DFT results

amorphous SiO<sub>2</sub> with 4.1 OH per 100 Å² of surface, reaction [C2H3O2]* + Hf(MeCp)2Me(OMe) → Me* + [C2H3O2]Hf(MeCp)2(OMe) (Hf(MeCp)2Me(OMe) = methoxo(methyl)bis(methylcyclopentadienyl)hafnium) at a full inhibitor layer of acetic acid (bound by AcOH + OH* → C2H3O2* + H2O; 3.4 per nm²), less one molecule per cell,, 1.45 nm² surface unit cell, gas-phase pressure of 10 Pa by transition-state theory on rev-vdW-DF2//r²SCAN+rVV10 (remark: not checked against measurements; an unconfirmed saddle; one patch of a glass that a learned potential made; the slab has a lower form; with estimated vibrations) → common logarithm of the forward reaction rate coefficient (per second, from the adsorbed state) at 250 °C -7.1
a-In–Ga–Zn–O with cation ratio In:Ga:Zn = 1:2:1, O atom (bonded to 3 Ga; 2.60 Å from the defect) at interstitial H (charge -1; as H on metal; nearest metals Ga at 1.7 Å, Zn at 1.7 Å, Ga at 2.5 Å, Zn at 2.7 Å and Ga at 3.0 Å) by DFT-r2SCAN (remark: such values missed their lab check; a learned potential made the glass; usually not the lowest form at this charge; includes a lasting rearrangement of the glass) → ¹⁷O quadrupolar coupling constant C_Q 5.43 MHz, η<sub>Q</sub> 0.21
dinickel silicide [Pnma], interstitial O diffusion, (001) in-plane diffusion, highest-lying saddle configuration, oxygen neighboured by 1 Si and 2 Ni by DFT-r2SCAN → O Bader charge -1.39 e, oxygen atomic volume V from Bader partitioning 8.8 Å³
Cl on O's site in amorphous In-Ga oxide (In:Ga = 3:1), at an O site originally bonded to Ga at 1.97 Å, In at 2.12 Å, In at 2.19 Å, In at 2.32 Å by DFT-r2SCAN (remark: a learned potential made the glass; not checked against measurements; one site in one model) → O-vacancy filling reaction energy vs. ½Cl<sub>2</sub> (q<sub>empty</sub> = +2, q<sub>filled</sub> = +1, E<sub>F</sub> at CBM, favorable below zero) -0.59 eV
the reaction acac* + CH3OH* → Hacac* + CH3O* on Mo(111), Hacac: acetylacetone (enol), acac: acetylacetonate by r²SCAN+rVV10//rev-vdW-DF2 (remark: not checked against measurements) → ΔE of reaction with adsorbates at infinite separation -0.08 eV
low-density amorphous InGaZnO<sub>4</sub> (4.75 g/cm³), Zn atom (bonded to 4 O; 2.88 Å from the defect) at an O vacancy (charge +2; the missing O was bonded to 1 In, 1 Ga and 1 Zn; nearest metals In at 2.3 Å, Zn at 2.4 Å, Ga at 2.7 Å, Zn at 2.9 Å and Zn at 3.5 Å) by LAK on r²SCAN geometries (remark: such values missed their lab check; a learned potential made the glass; includes a lasting rearrangement of the glass; the sign means little, as η is near 1) → C_Q(⁶⁷Zn) -23.7 MHz
the reaction CH2CHCHCH2* → CH2CHCHCH* + H* on Ru(10-11) by r²SCAN+rVV10//rev-vdW-DF2 (remark: not checked against measurements) → ΔE of reaction with adsorbates at infinite separation -0.40 eV
nickel disilicide [Fm-3m], free-standing (100) nanofilm (thickness 1.79 nm), thickness 13 atomic layers, two Si-terminated surfaces, T = 300 K, I ∥ [011] by DFT-r2SCAN (remark: not checked against measurements) → width-normalized ballistic conductance 13.8 G₀/nm, area-specific ballistic conductance G<sub>bal</sub>/A 0.594 ×10¹⁵ S/m², ballistic conductance per unit area normalised by its bulk value 1.08, conductivity relative to bulk at the same constant relaxation time 1.11
the gas-phase dissociation AlCl3(SMe2) → AlCl2(SMe2) + Cl by PBE0-D3(BJ)//ωB97X-D3(BJ) (remark: not checked against measurements) → BDE at 0 K 5.13 eV
nickel monoaluminide [Pm-3m], Si substituting for Ni at the (110) antiphase boundary, fault vector 1/2[1-11], slid laterally off the ideal configuration by PBEsol on r²SCAN geometries (remark: not checked against measurements) → ΔE<sub>seg</sub> (site adjacent to the fault plane, nearest position, negative = segregation favored) -0.725 eV
monoclinic hafnia [P2<sub>1</sub>/c], La<sub>Hf</sub> by DFT-r2SCAN → nearest-neighbor La-O distance (charge state +1) 2.23 Å, off-center displacement of La (charge state +1) 0.12 Å, nearest-neighbor La-O distance (charge state 0) 2.22 Å, off-center displacement of La (charge state 0) 0.13 Å
rutile (100) TiO<sub>2</sub>/GeO<sub>2</sub> SL, 5/1 cation-plane stacking, zero stress, P2/m symmetry by DD-PBE0 on r²SCAN+rVV10 geometries (remark: not checked against measurements) → calculated electronic band gap 2.99 eV
acetone adsorbed on bare Cu(111), adsorbed without dissociation, 1.14/nm² by r²SCAN+rVV10 → E<sub>def</sub>(surface) 0.05 eV, deformation energy of the adsorbate 0.06 eV, ΔE<sub>int</sub> of the deformed adsorbate and slab -0.74 eV, nonlocal dispersion contribution to the adsorption energy -0.29 eV
gaseous HfCp(OH)3, name: (cyclopentadienyl)trihydroxohafnium by ωB97M-V//ωB97X-D3(BJ) (remark: the ion is at best metastable) → Hf 5d character of the added electron's orbital in the geometry-optimised anion 57 %, Hf 6s character of the added electron's orbital in the geometry-optimised anion 28 %, C 2p character of the added electron's orbital in the geometry-optimised anion 5 %, O 2p character of the added electron's orbital in the geometry-optimised anion 4 %, portion of the geometry-optimised anion's extra-electron orbital falling outside the shells occupied in the free atoms 5 %, root-mean-square (RMS) radius of the orbital occupied by the extra electron in the geometry-optimized anion 1.9 Å
gas-phase reaction HfF4 → HfF3 + F by ωB97M(2)//PBE0-D3(BJ) (remark: not checked against measurements) → ΔH<sub>rxn</sub> at 298 K 660.6 kJ mol⁻¹
amorphous Al<sub>2</sub>O<sub>3</sub> with 7.2 OH per 100 Å² of surface, reaction OH* + APTES → C9H22NO3Si* + H2O (APTES = (3-aminopropyl)triethoxysilane), simulation cell cross-section 1.11 nm² by HSE06-D3(BJ)//r²SCAN+rVV10 (remark: r2SCAN+rVV10 missed its lab check on barriers; a lower path may exist; crowded by its periodic images; one patch of a glass that a learned potential made; the slab has a lower form) → activation energy E<sub>a</sub> referenced to the adsorbed state 1.63 eV, apparent barrier (transition state vs. separated reactants) -0.72 eV
CHC adsorbed on Ir(211) with an O precoverage of 5.5 nm⁻², cell cross-section 1.09 nm^2 by rev-vdW-DF2 → Bader net charge Q<sub>ads</sub> -0.41 e, work function change upon adsorption, ΔΦ -0.04 eV, highest-frequency harmonic mode of the adsorbate 3013 cm^-1
gaseous In(guan)3, guan: N,N'-diisopropyl-2-dimethylamidoguanidinato by PBE0-D3(BJ) → magnitude of the dipole moment 0.00 D, E<sub>HOMO</sub> -5.54 eV, calculated energy difference between the LUMO and the HOMO 5.28 eV, ZPE 2285.2 kJ mol⁻¹, standard-state entropy at 298 K 1087 J/(mol K), harmonic wavenumber of the strongest infrared band 1571 cm^-1
a-In–Ga–Zn–O with cation ratio In:Ga:Zn = 1:1:2, Zn atom (bonded to 3 O and 1 H; to 4 O without the defect; 1.77 Å from the defect) at an O vacancy holding one H (charge +1; as H on metal; the missing O was bonded to 1 In, 1 Ga and 2 Zn; nearest metals Zn at 2.0 Å, Zn at 2.0 Å, In at 2.2 Å, Ga at 2.5 Å and Zn at 3.4 Å) by LAK on r²SCAN geometries (remark: such values missed their lab check; a learned potential made the glass) → C_Q(⁶⁷Zn) -23.6 MHz
SrTiO<sub>3</sub> perovskite with 2 Nd on Sr sites and 1 strontium vacancy per 4 f.u., most favorable arrangement found, cell and ions relaxed, space group Cm (No. 8), referred to pseudo-cubic axes a ≤ b ≤ c by DFT-PBEsol (remark: the same calculation in r2SCAN+rVV10 missed its lab check; the cell is polar, so this may be a frozen ferroelectric's response; omits the quantum motion that keeps real SrTiO3 non-polar) → soft phonon frequency for polarization along a 49 cm^-1, b-axis soft-mode frequency 131 cm^-1, frequency of the soft mode polarized along c 71 cm^-1, soft-mode fraction of the ionic dielectric constant along a 0.86, soft-mode fraction of the ionic dielectric constant along b 0.29, soft-mode fraction of the ionic dielectric constant along c 0.27
wurtzite Al0.75Sc0.25N with Y on 12.5% of the cation sites, stress-free, one quasi-random Al30Sc12Y6N48 cell, lowest unconstrained path found for polarization reversal in 48 formula units by r²SCAN+rVV10 → cell volume per cation at the saddle point 24.31 Å³, axial ratio c/a at the transition state 1.511, calculated electronic band gap (at the transition state) 3.06 eV
water-induced Sc–O bond scission in aqueous Sc(OH)<sub>2</sub>(H<sub>2</sub>O)-OSc(OH)<sub>2</sub>(H<sub>2</sub>O) (a molecular model of Sc<sub>2</sub>O<sub>3</sub>), hydrolytic cleavage in neat water with 3 additional explicit waters by ωB97M-V/SMD//B3LYP-D4 (remark: this method missed its lab check; the change with temperature is unreliable; the metal has fewer neighbors than in many solids, so may react far more easily than its film; the metal may hold too few waters; ωB97M-V's barriers on metals are below measured ones; forms with a further bridge, which can be much lower, were left out) → activation free energy at 80 °C (largest rise from the reactants or any earlier minimum) 46.7 kJ mol⁻¹, log10 of the reaction rate per bond in 1/s from the Eyring equation for pure water at 80 °C 6.0, activation free energy at 160 °C (largest rise from the reactants or any earlier minimum) 48.2 kJ mol⁻¹, log10 of the reaction rate per bond in 1/s from the Eyring equation for pure water at 160 °C 7.1
the aqueous conversion of [WO2(C2H4O2)(OH)2(H2O)] (distorted octahedral, singlet, ligand bound by 1 carboxyl O, protonated at carboxyl O) to [WO2(C2H3O2)(OH)(H2O)2] (octahedral, singlet, ligand bound by 1 carboxyl O), balanced by liquid water; ligand, in any protonation state: acetate by r²SCAN-D4/SMD//B3LYP-D4 with no outer waters (remark: not checked against measurements) → change in standard Gibbs free energy at 25 °C 7.2 kJ mol⁻¹
adlayer of CH<sub>3</sub> on the Si termination of Mo<sub>5</sub>Si<sub>3</sub>(110), cell cross-section 1.01 nm^2 by optB88-vdW//rev-vdW-DF2 (remark: not checked against measurements) → E<sub>ads</sub> per adsorbate at 10.9 nm⁻² (average, negative = bound) -1.76 eV
TiN(100) (clean surface), reaction APTES → Si(OEt)2(C3H8N)* + OEt* (APTES = (3-aminopropyl)triethoxysilane), 1.16 nm² surface unit cell, gas-phase pressure of 10 Pa by transition-state theory on optB88-vdW//r²SCAN+rVV10 (remark: r2SCAN+rVV10 missed its lab check on sticking probabilities; crowded by its periodic images) → Arrhenius activation energy of the reaction from the adsorbed state at 250 °C 0.72 eV, common logarithm of the forward reaction rate coefficient (per second, from the adsorbed state) at 250 °C 7.6, log10 of the site-normalised forward rate (s⁻¹) at 250 °C, reverse step neglected 4.2
an isolated pair of neutral P and Cr atoms, lowest electronic state found, the interaction energy over the bare nuclei's repulsion by scalar-relativistic r²SCAN (remark: not checked against measurements) → screening function at r = 1.8 Å -0.000377, screening function at r = 2 Å -0.000815
HfO<sub>2</sub>/Si(001) interface, O atom (bonded to 3 Hf at 2.02 to 2.18 Å; 3.6 Å from the defect's centre; 3.0 Å into the amorphous HfO2 from the interface) at an O vacancy (charge 0; 0.9 Å into the amorphous HfO2 from the interface) in a stack by r²SCAN ΔSCF on HSE06 geometries (remark: atoms' shifts narrowly missed their lab check; one small model of the interface) → E<sub>B</sub> − ⟨E<sub>B</sub>⟩ for O 1s (average taken inside the amorphous HfO<sub>2</sub> without the defect) 0.01 eV
w-indium(III) nitride, P<sub>In</sub>, charge state +2, free-carrier scattering neglected, defect concentration 1 × 10²⁰ cm⁻³, T = 300 K, RTA by r²SCAN + T-matrix and Boltzmann transport (remark: this method missed its lab check on dopants that give free carriers; the defect's scattering is probably a little low) → 50% accumulation frequency of the lattice thermal conductivity 1.5 THz, phonon MFP Λ at κ<sub>cum</sub>/κ<sub>L</sub> = 50% 480 nm
180° domain wall on the (10-10) plane in wurtzite BN, IDB*, zigzag orientation, biaxial strain ε = -2% in the plane normal to [0001] by HSE06 on r²SCAN+rVV10 geometries (remark: not checked against measurements; small changes of the gap are unreliable) → calculated electronic band gap (of a single domain, on the supercell's k-mesh) 6.55 eV, calculated electronic band gap (with the walls, on the supercell's k-mesh) 6.50 eV, valence band maximum referenced to the monodomain VBM 0.00 eV, CBM relative to the single-domain CBM -0.05 eV
bare NiSi(010), in the setting Pnma, whose b is the shortest axis, C atom (bonded to 3 H and N; one of 6 alike) of intact adsorbed SiH(NMe2)3, coverage 0.89 per nm² by r²SCAN ΔSCF on r²SCAN+rVV10 geometries (remark: not checked against measurements; the thin slab distorts; the surface is metastable, as it has a lower form; at best metastable, as a reacted form is lower; the hole is probably overscreened in this small cell; a charge-transfer final state, so the main line may lie higher) → C 1s binding energy shift with respect to C bound to 3 H and one N in gaseous tris(dimethylamino)silane after addition of the adsorbate-free substrate's work function 0.29 eV, final-state (screening) part of the C 1s shift (relative to C bonded to 3 H and N in gaseous SiH(NMe2)3, after adding the adsorbate-free surface's work function) -1.18 eV
gaseous GaCl2(dmp), name: dichloro(3-dimethylaminopropyl)gallium by ωB97X-D3(BJ) → Cl-Ga-Cl bond angle 111 degrees, narrowest Cl–Ga–N angle 103 degrees, widest angle at gallium between Ga–Cl and Ga–N bonds 104 degrees
gaseous CH3C(CH2)NH2 by PBE0-D3(BJ) → nearest-neighbour C–H distance 1.080 Å, upper end of the C-H bond length range 1.09 Å, nearest-neighbour C–C distance 1.330 Å, max. C-C bond length 1.49 Å, C-N bond length 1.39 Å, N-H bond length 1.01 Å